- NiFePBr, sheet, +1.6% uniaxial strain in its plane, at right angles to a shortest lattice vector, other dimensions held: PET-OMat-S (machine-learned potential) E_strain 1.362 meV atom⁻¹, uniaxial stress as force per unit width (positive for tension) 0.842 N/m
- trigonal Li2SrSiO4 (P3121), shear strain of +3.38% between the [11-20] and [1-100] directions: rigid-ion Morse (force field) E_strain 1.831 meV atom⁻¹, shearing stress (τ) 1.488 GPa
- GaN, +4.5% (0001) biaxial strain: MACE-MPA-0 (machine-learned potential) E_strain 52.35 meV atom⁻¹, direction-averaged in-plane stress σ_ip (positive for tension) 14.30 GPa
- monoclinic Mg2TiSn3O10 (Cm), +1.5% (001) biaxial strain: MACE-MPA-0 (machine-learned potential) E_strain 5.273 meV atom⁻¹, direction-averaged in-plane stress σ_ip (positive for tension) 4.210 GPa
- orthorhombic MnCoNi2 (Pmmm), ε_[100] = -1.2%, uniaxial: MEAM (force field) E_strain 1.099 meV atom⁻¹, σ (uniaxial, tension positive) -2.643 GPa
- monoclinic SnGeSi2O8 (Pm), ε_[001] = +1.6%, uniaxial: rigid-ion Morse (force field) E_strain 2.380 meV atom⁻¹, σ (uniaxial, tension positive) 5.040 GPa
- monoclinic Au7Cu3 (C2), +3% (100) biaxial strain, out-of-plane dimension fixed: PBE (remark: doubtful) E_strain 23.15 meV atom⁻¹
- orthorhombic AuAgGa4 (Pmn21), +0.8% (010) biaxial strain: PET-OMAD-S (machine-learned potential) (remark: doubtful: it relaxed to a cell whose proportions differ from the given one's by over 8%) E_strain 0.430 meV atom⁻¹, direction-averaged in-plane stress σ_ip (positive for tension) 0.521 GPa
- orthorhombic Ge2N2O (Cmc21), +1.6% (001) biaxial strain, out-of-plane dimension fixed: PBEsol E_strain 4.114 meV atom⁻¹, direction-averaged in-plane stress σ_ip (positive for tension) 3.303 GPa
- monoclinic GeSi2N4 (Cc), [001] axis strained by -3%, remaining dimensions unchanged: PBEsol E_strain 14.75 meV atom⁻¹, σ (uniaxial, tension positive) -15.56 GPa
- rhombohedral In2NAs (R3m), -3% (11-20) biaxial strain: PET-MAD-S 1.6 (machine-learned potential) E_strain 18.58 meV atom⁻¹, direction-averaged in-plane stress σ_ip (positive for tension) -4.774 GPa
- monoclinic Hf3NbN4 (C2/m), +2.4% (010) biaxial strain: PET-OMat-S (machine-learned potential) E_strain 18.58 meV atom⁻¹, direction-averaged in-plane stress σ_ip (positive for tension) 10.54 GPa
- rhombohedral ScBi2GaO6 (R3), ε_[0001] = -0.5%, uniaxial: PBE E_strain 0.145 meV atom⁻¹, σ (uniaxial, tension positive) -0.671 GPa
- monoclinic ordered Hf0.75Ti0.25N (C2/m), +1.5% (010) biaxial strain, out-of-plane dimension fixed: PET-OMat-S (machine-learned potential) E_strain 8.901 meV atom⁻¹, direction-averaged in-plane stress σ_ip (positive for tension) 8.139 GPa
- HfZrTi2O8 (P422), -4.5% uniaxial strain along [110]: PBEsol E_strain 13.00 meV atom⁻¹, σ (uniaxial, tension positive) -8.776 GPa
- vacancy-ordered double perovskite Cs2PdI6, [110] axis strained by +2%, remaining dimensions unchanged: MACE-MPA-0 (machine-learned potential) E_strain 0.598 meV atom⁻¹, σ (uniaxial, tension positive) 0.205 GPa
- SnGe (Pmm2), -2% uniaxial strain along [010]: PBE E_strain 2.887 meV atom⁻¹, σ (uniaxial, tension positive) -1.513 GPa
- cubic RbKCa2F6 (Fm-3m), ε_[001] = +2%, uniaxial: r2SCAN E_strain 2.044 meV atom⁻¹, σ (uniaxial, tension positive) 2.161 GPa
- orthorhombic CdHg2ZnTe4 (Pmm2), ε_[001] = -2.4%, uniaxial: MACE-MPA-0+D3(BJ) (machine-learned potential) E_strain 1.193 meV atom⁻¹, σ (uniaxial, tension positive) -0.454 GPa
- monoclinic ordered Ge0.5Si0.5O2 (Pc), +1.5% (001) biaxial strain: CHGNet 0.3.0 (machine-learned potential) E_strain 1.120 meV atom⁻¹, direction-averaged in-plane stress σ_ip (positive for tension) 0.755 GPa
- Cd4ZnTe5 (Imm2), -3% biaxial strain in the (001) plane: PET-OMAD-S (machine-learned potential) E_strain 8.278 meV atom⁻¹, direction-averaged in-plane stress σ_ip (positive for tension) -1.340 GPa
- Cu3Au-type Pt3Zn, [001] axis strained by +3%, remaining dimensions unchanged: MACE-MPA-0 (machine-learned potential) E_strain 10.08 meV atom⁻¹, σ (uniaxial, tension positive) 6.883 GPa
- rhombohedral In5GaAlN7 (R3m), -2.4% (0001) biaxial strain: MACE-MPA-0 (machine-learned potential) E_strain 13.18 meV atom⁻¹, direction-averaged in-plane stress σ_ip (positive for tension) -6.130 GPa
- rhombohedral In2Ga2AlAs5 (R3m), shear strain of +1.2% between the [11-20] and [1-100] directions: PBEsol E_strain 0.390 meV atom⁻¹, shearing stress (τ) 0.428 GPa